At the transition-state theory on HSE06-D3(BJ)//r²SCAN+rVV10 level, the reaction [C2H2N3]* + Ru(tmm)(CO)3 → [C2H2N3]Ru(tmm)(CO)2* + CO (Ru(tmm)(CO)3 = tricarbonyl(trimethylenemethane)ruthenium) at a full inhibitor layer of 1,2,4-triazole (bound by triazole + OH* → C2H2N3* + H2O; 3.4 per nm²), less one molecule per cell, on amorphous SiO2 surface bearing 4.1 OH groups per nm² (1.45 nm² surface unit cell, gas-phase pressure of 10 Pa) (remark: not checked against measurements; from a constrained structure, not a true saddle; one patch of a glass that a learned potential made; the slab has a lower form; with estimated vibrations) shows an Arrhenius activation energy of the reaction from the adsorbed state at 250 °C of 2.02 eV, a lg(k/s⁻¹) for the reaction starting from the adsorbed state, 250 °C of -6.7, a log10 of the reverse rate constant in s⁻¹ at 250 °C of 3.1 and a log10 of the reactive sticking probability at 250 °C of -18.7.
At the transition-state theory on r²SCAN+rVV10 level, the reaction Mo(cht)(CO)3 → Mo(cht)(CO)2* + CO (Mo(cht)(CO)3 = tricarbonyl(cycloheptatriene)molybdenum) on TiN(111), with a full layer of O in the places of the next N, and H on one O in three (0.93 nm² cell, gas at 10 Pa) (remark: this method missed its lab check on sticking probabilities; a higher saddle may lie on the way) shows an Arrhenius activation energy of the reaction from the adsorbed state at 250 °C of 1.60 eV, a log10 of the first-order pre-exponential factor for reaction of the adsorbed species in s⁻¹ at 250 °C of 12.7, a lg(k/s⁻¹) for the reaction starting from the adsorbed state, 250 °C of -2.7, a log10 of the reverse rate constant in s⁻¹ at 250 °C of 8.2 and a log10 of the reactive sticking probability at 250 °C of -12.5.
At the transition-state theory on r²SCAN+rVV10 level, the reaction [C7H5O]* + Hf(NMe2)4 → NMe2* + [C7H5O]Hf(NMe2)3* (Hf(NMe2)4 = tetrakis(dimethylamido)hafnium) at a full inhibitor layer of benzaldehyde (bound by benzaldehyde → C7H5O* + ½ H2; 2.5 per nm²), less one molecule per cell, on clean Ru(0001) (1.57 nm² surface unit cell, gas-phase pressure of 10 Pa) (remark: not checked against measurements; from a constrained structure, not a true saddle; the true top may be higher; with estimated vibrations) shows an Arrhenius activation energy of the reaction from the adsorbed state at 250 °C of 0.03 eV, a log10 of the first-order pre-exponential factor for reaction of the adsorbed species in s⁻¹ at 250 °C of 13.1, a lg(k/s⁻¹) for the reaction starting from the adsorbed state, 250 °C of 12.8, a log10 of the reverse rate constant in s⁻¹ at 250 °C of 2.7 and a log10 of the forward turnover frequency in s⁻¹ at 250 °C, neglecting the reverse reaction of 3.0.
At the transition-state theory on optB88-vdW//r²SCAN+rVV10 level, the reaction O-H* + Hf(NMe2)4 → O-Hf(NMe2)3* + HNMe2 (Hf(NMe2)4 = tetrakis(dimethylamido)hafnium) at a full inhibitor layer of chlorotrimethylsilane (bound by SiMe3Cl + H* → SiC3H9* + HCl; 2.5 per nm²), less one molecule per cell, on amorphous HfO2 surface bearing 6.7 OH groups per nm² (1.19 nm² surface unit cell, gas-phase pressure of 10 Pa) (remark: not checked against measurements; from a constrained structure, not a true saddle; one patch of a glass that a learned potential made; with estimated vibrations) shows an Arrhenius activation energy of the reaction from the adsorbed state at 250 °C of 0.26 eV, a lg(k/s⁻¹) for the reaction starting from the adsorbed state, 250 °C of 7.4, a log10 of the reverse rate constant in s⁻¹ at 250 °C of 10.5 and a log10 of the reactive sticking probability at 250 °C of -0.1.
At the transition-state theory on r²SCAN+rVV10 level, the reaction AlCl3 → AlCl2* + Cl* at a full inhibitor layer of (dimethylamino)trimethylsilane (bound by SiMe3(NMe2) → SiC5H14N* + ½ H2; 2.0 per nm²), less one molecule per cell, on clean W(110) (1.48 nm² surface unit cell, gas-phase pressure of 10 Pa) (remark: not checked against measurements; with estimated vibrations) shows an Arrhenius activation energy of the reaction from the adsorbed state at 250 °C of 0.15 eV, a log10 of the first-order pre-exponential factor for reaction of the adsorbed species in s⁻¹ at 250 °C of 13.1, a lg(k/s⁻¹) for the reaction starting from the adsorbed state, 250 °C of 11.6, a log10 of the reverse rate constant in s⁻¹ at 250 °C of 12.1 and a log10 of the forward turnover frequency in s⁻¹ at 250 °C, neglecting the reverse reaction of 4.3.
At the transition-state theory on optB88-vdW//r²SCAN+rVV10 level, the reaction CH3O3S* + H2 → MeSO3H + H* at a full inhibitor layer of methanesulfonic acid (bound by MeSO3H → CH3SO3* + ½ H2; 5.4 per nm²) on bare Cu(111) (1.48 nm² cell, gas at 10 Pa) (remark: r2SCAN+rVV10 missed its lab check on layers' densities and losses) shows an Arrhenius activation energy of the reaction from the adsorbed state at 250 °C of 0.47 eV, a lg(k/s⁻¹) for the reaction starting from the adsorbed state, 250 °C of 7.9, a log10 of the reverse rate constant in s⁻¹ at 250 °C of 4.6, an Arrhenius-form activation energy for release of the gaseous product from the surface at 250 °C of 0.93 eV, a log10 k in s⁻¹ for the product desorption step at 250 °C of 9.8 and a log10 of the reactive sticking probability at 250 °C of -9.8.
At the transition-state theory on HSE06-D3(BJ)//r²SCAN+rVV10 level, the reaction MoO2Cl* + H2 → MoHO2* + HCl on O-MoO2Cl*-bearing amorphous TiO2 surface with 4.1 OH per nm², made by O-H* + MoO2Cl2 → O-MoO2Cl* + HCl (1.46 nm² surface unit cell, gas-phase pressure of 10 Pa) (remark: not checked against measurements; one patch of a glass that a learned potential made; the precursor's own reaction is doubtful) shows an Arrhenius activation energy of the reaction from the adsorbed state at 250 °C of 1.33 eV, a lg(k/s⁻¹) for the reaction starting from the adsorbed state, 250 °C of -3.6, a log10 of the reverse rate constant in s⁻¹ at 250 °C of 5.5, an Arrhenius-form activation energy for release of the gaseous product from the surface at 250 °C of 0.35 eV, a log10 k in s⁻¹ for the product desorption step at 250 °C of 11.7 and a log10 of the reactive sticking probability at 250 °C of -15.8.
According to transition-state theory on rev-vdW-DF2//r²SCAN+rVV10, the reaction OH* + BuSH → SBu* + H2O (BuSH = butanethiol) on hydroxylated rutile SnO2(110), with 4.7 terminal OH and 4.7 bridging OH per nm² (1.29 nm² surface unit cell, gas-phase pressure of 10 Pa) (remark: this method missed its lab check on sticking probabilities; sensitive to the slab's thickness) has an Arrhenius activation energy of the reaction from the adsorbed state at 250 °C of 1.12 eV, a lg(k/s⁻¹) for the reaction starting from the adsorbed state, 250 °C of 0.6, a log10 of the reverse rate constant in s⁻¹ at 250 °C of 0.5 and a log10 of the reactive sticking probability at 250 °C of -11.8.
At the transition-state theory on rev-vdW-DF2//r²SCAN+rVV10 level, the reaction O-H* + Ru(acac)3 → O-Ru(acac)2* + Hacac (Ru(acac)3 = tris(acetylacetonato)ruthenium) on amorphous Ta2O5 with 4.7 OH per nm² (1.27 nm² cell, gas at 10 Pa) (remark: this method missed its lab check on sticking probabilities; crowded by its periodic images; one patch of a glass that a learned potential made; the slab has a lower form) shows an Arrhenius activation energy of the reaction from the adsorbed state at 250 °C of 1.63 eV, a lg(k/s⁻¹) for the reaction starting from the adsorbed state, 250 °C of -2.1, a log10 of the reverse rate constant in s⁻¹ at 250 °C of 1.2 and a log10 of the reactive sticking probability at 250 °C of -8.5.
According to transition-state theory on rev-vdW-DF2//r²SCAN+rVV10, the reaction N-H* + Ru(EtCp)2 → N-Ru(EtCp)* + EtCpH (Ru(EtCp)2 = bis(ethylcyclopentadienyl)ruthenium) at a full inhibitor layer of butylamine (bound by BuNH2 → C4H11N*; 1.7 per nm²), less one molecule per cell, on non-crystalline Si3N4 with 4.3 surface NH2 and 4.3 surface NH per square nanometer (1.16 nm² surface unit cell, gas-phase pressure of 10 Pa) (remark: not checked against measurements; an unconfirmed saddle; its edge-sharing tetrahedra may be unusually reactive; one patch of a glass that a learned potential made; the slab has a lower form; with estimated vibrations) has an Arrhenius activation energy of the reaction from the adsorbed state at 250 °C of 2.48 eV, a lg(k/s⁻¹) for the reaction starting from the adsorbed state, 250 °C of -11.0, a log10 of the reverse rate constant in s⁻¹ at 250 °C of 11.7 and a log10 of the reactive sticking probability at 250 °C of -21.3.
According to transition-state theory on HSE06-D3(BJ)//r²SCAN+rVV10, the reaction O-H* + hexyne → O-(hexyne·H)* (hexyne = 3-hexyne) on amorphous MoO3 with 4.1 OH/nm² (model of the native oxide on Mo) (1.46 nm² surface unit cell, gas-phase pressure of 10 Pa) (remark: r2SCAN+rVV10 missed its lab check on sticking probabilities; one patch of a glass that a learned potential made) has an Arrhenius activation energy of the reaction from the adsorbed state at 250 °C of 0.87 eV, a lg(k/s⁻¹) for the reaction starting from the adsorbed state, 250 °C of 3.5 and a log10 of the forward turnover frequency in s⁻¹ at 250 °C, neglecting the reverse reaction of -3.5.
According to transition-state theory on rev-vdW-DF2//r²SCAN+rVV10, the reaction O-H* + MoO2Cl2 → O-MoO2Cl* + HCl at a full inhibitor layer of acetylacetone (enol) (bound by Hacac + OH* → C5H7O2* + H2O; 3.0 per nm²) on hydroxylated monoclinic ZrO2(-111) with 4.5 bridging OH nm⁻² (1.33 nm² surface unit cell, gas-phase pressure of 10 Pa) (remark: not checked against measurements; with estimated vibrations) has an Arrhenius activation energy of the reaction from the adsorbed state at 400 °C of 1.08 eV, a lg(k/s⁻¹) for the reaction starting from the adsorbed state, 400 °C of 5.1, a log10 of the reverse rate constant in s⁻¹ at 400 °C of 5.5, an Arrhenius-form activation energy for release of the gaseous product from the surface at 400 °C of 0.39 eV, a log10 k in s⁻¹ for the product desorption step at 400 °C of 12.3 and a log10 of the reactive sticking probability at 400 °C of -10.1.
At the transition-state theory on rev-vdW-DF2//r²SCAN+rVV10 level, the reaction O-H* + Si(nPr)(OMe)3 → O-Si(nPr)(OMe)2* + MeOH (Si(nPr)(OMe)3 = trimethoxy(propyl)silane) on Cu2O(100) with 5.6 bridging OH per nm² (a model of copper's native oxide) (1.43 nm² cell, gas at 10 Pa) (remark: this method missed its lab check on sticking probabilities) shows an Arrhenius activation energy of the reaction from the adsorbed state at 250 °C of 1.05 eV, a lg(k/s⁻¹) for the reaction starting from the adsorbed state, 250 °C of 0.5, a log10 of the reverse rate constant in s⁻¹ at 250 °C of -0.7 and a log10 of the reactive sticking probability at 250 °C of -11.0.
At the transition-state theory on optB88-vdW//r²SCAN+rVV10 level, the reaction [C2H3O2]* + Hf(NMe2)4 → NMe2* + [C2H3O2]Hf(NMe2)3* (Hf(NMe2)4 = tetrakis(dimethylamido)hafnium) at a full inhibitor layer of acetic acid (bound by AcOH + OH* → C2H3O2* + H2O; 5.7 per nm²) on (0001) surface of wurtzite CoO bearing 5.7 bridging OH groups per square nanometre, representing cobalt native oxide (1.40 nm² surface unit cell, gas-phase pressure of 10 Pa) (remark: not checked against measurements; an unconfirmed saddle; this method nearly closes the oxide's gap; with estimated vibrations) shows an Arrhenius activation energy of the reaction from the adsorbed state at 250 °C of 1.57 eV, a lg(k/s⁻¹) for the reaction starting from the adsorbed state, 250 °C of -5.2, a log10 of the reverse rate constant in s⁻¹ at 250 °C of 3.8 and a log10 of the forward turnover frequency in s⁻¹ at 250 °C, neglecting the reverse reaction of -14.1.
At the transition-state theory on rev-vdW-DF2//r²SCAN+rVV10 level, the reaction TiCl4 → TiCl2* + Cl* + Cl* (in which further bonds part too) on clean Mo(110) (1.12 nm² surface unit cell, gas-phase pressure of 10 Pa) (remark: this method missed its lab check on sticking probabilities; a higher saddle may lie on the way; an unconfirmed saddle; the adsorbed molecule has a nearly broken bond; the saddle may be that of another motion; with estimated vibrations) shows an Arrhenius activation energy of the reaction from the adsorbed state at 250 °C of 0.01 eV, a lg(k/s⁻¹) for the reaction starting from the adsorbed state, 250 °C of 12.2 and a log10 of the forward turnover frequency in s⁻¹ at 250 °C, neglecting the reverse reaction of 4.2.
At the transition-state theory on ωB97M-V//r²SCAN+rVV10 level, the reaction [C2H5O]* + Ru(tmm)(CO)3 → [C2H5O]Ru(tmm)(CO)2* + CO (Ru(tmm)(CO)3 = tricarbonyl(trimethylenemethane)ruthenium) at a full inhibitor layer of ethanol (bound by EtOH + OH* → C2H5O* + H2O; 5.4 per nm²), less one molecule per cell, on amorphous Al2O3 with 7.2 OH per nm² (1.11 nm² cell, gas at 10 Pa) (remark: not checked against measurements; a spectator ligand has slipped on or left its metal; from a constrained structure, not a true saddle; one patch of a glass that a learned potential made; the slab has a lower form; the true top may be higher; with estimated vibrations) shows an Arrhenius activation energy of the reaction from the adsorbed state at 250 °C of 2.28 eV, a lg(k/s⁻¹) for the reaction starting from the adsorbed state, 250 °C of -8.9 and a log10 of the reactive sticking probability at 250 °C of -19.8.
At the transition-state theory on rev-vdW-DF2//r²SCAN+rVV10 level, the reaction O-H* + MoF6 → O-MoF5* + HF on SiC (4H polytype, (0001) surface, one OH bound to each top Si) (0.98 nm² surface unit cell, gas-phase pressure of 10 Pa) (remark: this method missed its lab check on sticking probabilities; a higher saddle may lie on the way; an electron probably moves on adsorption; on the hexagonally stacked one of this polytype's two terraces) shows an Arrhenius activation energy of the reaction from the adsorbed state at 250 °C of 0.36 eV and a lg(k/s⁻¹) for the reaction starting from the adsorbed state, 250 °C of 6.5.
According to transition-state theory on ωB97M-V//r²SCAN+rVV10, the reaction SiH3Me → SiH2Me* + H* (opening one of the surface's Si-Si bonds; SiH3Me = methylsilane) on Si(100)-(2×1):H with one H per dimer atom (1.18 nm² surface unit cell, gas-phase pressure of 10 Pa) (remark: r2SCAN+rVV10 missed its lab check on sticking probabilities) has an Arrhenius activation energy of the reaction from the adsorbed state at 250 °C of 2.33 eV, a lg(k/s⁻¹) for the reaction starting from the adsorbed state, 250 °C of -9.5, a log10 of the reverse rate constant in s⁻¹ at 250 °C of -9.0 and a log10 of the reactive sticking probability at 250 °C of -22.4.